Calculated properties

Compound & Symmetry & System & Functional & Remark & Result \\
\hline
L12 Cu3Pd & Pm-3m & - & GGA-PBEsol & doubtful & average Fermi velocity 6.187 10⁵ m/s \\
cubic HgZnAc2 & Fm-3m & - & GGA-PBEsol & doubtful & average Fermi velocity 4.148 10⁵ m/s \\
Ag2InSn & Cmmm & +2% biaxial strain in the (010) plane & GGA-PBEsol & - & average Fermi velocity 10.71 10⁵ m/s \\
hexagonal HfN & P63/mmc & +3.6% uniaxial strain along [0001] & PW91 & doubtful & average Fermi velocity 5.067 10⁵ m/s \\
cubic CdSe & Fm-3m & +3.6% uniaxial strain along [111], other dimensions held & GGA-PBE & - & average Fermi velocity 4.095 10⁵ m/s; strain energy per atom 7.654 meV per atom; uniaxial stress (tension positive) 3.135 GPa \\
Nb2MnFe & P4/mmm & - & DFT-LDA & doubtful & average Fermi velocity 2.982 10⁵ m/s \\
Ni3Si & Pm-3m & - & r²SCAN & - & average Fermi velocity 1.724 10⁵ m/s \\
cubic W3Mo & Fm-3m & on the lattice of Nb3Mo & LDA (VWN) & doubtful & average Fermi velocity 4.804 10⁵ m/s \\